First-principles data

[DFT (r2SCAN)] YCo₂Ge₂ (space group I4/mmm): DOS near EF (about ±0.2 eV) = 0.517 states/eV per atom
[MS1] LaB4C4 (space group P-6m2), +2.4% biaxial strain in the (0001) plane: DOS near EF (about ±0.2 eV) = 0.398 states/eV per atom, strain energy = 24.36 meV per atom, average in-plane normal stress (+ tensile, − compressive) = 11.80 GPa
[DFT (PBEsol)] vanadium monoselenide (space group P6₃/mmc) (remark: not the ground state): DOS near EF (about ±0.2 eV) = 0.964 states/eV per atom, mean Fermi velocity ⟨vF⟩ = 2.248 10⁵ m/s, DOS spin polarization near EF = 43.18 %, highest spin magnetic moment among all atomic sites = 1.816 μB
[DFT (PBEsol)] TiPtNiZn (space group I4̄m2): DOS near EF (about ±0.2 eV) = 0.655 states/eV per atom, mean Fermi velocity ⟨vF⟩ = 1.546 10⁵ m/s
[hybrid DFT (HSE06)] Pd₃Al (space group Pm3̄m): DOS near EF (about ±0.2 eV) = 0.444 states/eV per atom, mean Fermi velocity ⟨vF⟩ = 5.783 10⁵ m/s
[SOGGA] Ti5Se4 (space group I4/m), at 5 GPa: DOS near EF (about ±0.2 eV) = 0.655 states/eV per atom
[AM05] TiAu₂ (space group I4/mmm), +1.5% biaxial strain in the (110) plane, other dimensions held (remark: doubtful: the smearing may have much effect on the result): DOS near EF (about ±0.2 eV) = 0.706 states/eV per atom, DOS spin polarization near EF = 23.97 %, highest spin magnetic moment among all atomic sites = 0.226 μB
[DFT (PBEsol)] CrRh (space group Pmma): DOS near EF (about ±0.2 eV) = 1.008 states/eV per atom, mean Fermi velocity ⟨vF⟩ = 3.484 10⁵ m/s
[rSCAN] ordered Ta₀.₅Nb₀.₅W (space group Pmmm), -1.5% biaxial strain in the (001) plane: DOS near EF (about ±0.2 eV) = 0.656 states/eV per atom, mean Fermi velocity ⟨vF⟩ = 7.142 10⁵ m/s
[DFT-LDA] Au₆In₂Ag (space group C2/m): DOS near EF (about ±0.2 eV) = 0.257 states/eV per atom
[DFT (PBEsol)] In₃BP₄ (space group Imm2), +1.2% biaxial strain in the (001) plane: DOS near EF (about ±0.2 eV) = 0.081 states/eV per atom, strain energy = 1.141 meV per atom, average in-plane normal stress (+ tensile, − compressive) = 0.851 GPa
[DFT-LDA] ZrCu4Cd (space group F-43m): DOS near EF (about ±0.2 eV) = 0.211 states/eV per atom
[DFT (PBEsol)] Ir₃RhPt₂ (space group P3m1): DOS near EF (about ±0.2 eV) = 1.557 states/eV per atom
[hybrid DFT (HSE06)] Lu₃Pb₇ (space group Cmmm): DOS near EF (about ±0.2 eV) = 0.403 states/eV per atom
[BLYP] Zr₂PbP (space group P6₃/mmc), -1% biaxial strain in the (10-10) plane (remark: doubtful: the average over energy may be far from the value at the Fermi level itself, and can even change the other way): DOS near EF (about ±0.2 eV) = 0.755 states/eV per atom
[DFT (PBEsol)] Hf2VS2Se4 (space group P-3m1), +1.6% uniaxial strain along [0001]: DOS near EF (about ±0.2 eV) = 0.226 states/eV per atom, DOS spin polarization near EF = 77.60 %, highest spin magnetic moment among all atomic sites = 1.485 μB
[GAM] CsInHgSe2 (space group Cmme): DOS near EF (about ±0.2 eV) = 0.092 states/eV per atom
[DFT (PBEsol)] Ta₄Pd (space group I4/m), at 10 GPa: DOS near EF (about ±0.2 eV) = 0.854 states/eV per atom
[DFT (r2SCAN)] LuNiIn2 (space group Cmcm), +2.4% biaxial strain in the (001) plane, other dimensions held: DOS near EF (about ±0.2 eV) = 0.398 states/eV per atom, average in-plane normal stress (+ tensile, − compressive) = 4.373 GPa
[DFT (PBEsol)] iron disilicide (space group Fm3̄m), +1.5% biaxial strain in the (111) plane, other dimensions held: DOS near EF (about ±0.2 eV) = 0.897 states/eV per atom, mean Fermi velocity ⟨vF⟩ = 3.956 10⁵ m/s, strain energy = 6.919 meV per atom, average in-plane normal stress (+ tensile, − compressive) = 5.684 GPa
[DFT (r2SCAN)] Ti₃Co₂Al₃ (space group P6̄2m): DOS near EF (about ±0.2 eV) = 0.424 states/eV per atom, Hill-averaged shear modulus GH = 84.26 GPa, VRH-averaged elastic modulus E = 212.6 GPa, C11 = 266.0 GPa, C12 = 102.0 GPa, C13 = 93.01 GPa
[DFT-LDA] MgInSnSb (space group P4mm), -0.75% uniaxial strain along [001] (remark: doubtful): DOS near EF (about ±0.2 eV) = 0.426 states/eV per atom, mean Fermi velocity ⟨vF⟩ = 9.087 10⁵ m/s
[DFT (r2SCAN)] V₂W₃Sn (space group Cmmm): DOS near EF (about ±0.2 eV) = 0.594 states/eV per atom
[AM05] La₆C₂InSb (space group Fm3̄m): DOS near EF (about ±0.2 eV) = 0.578 states/eV per atom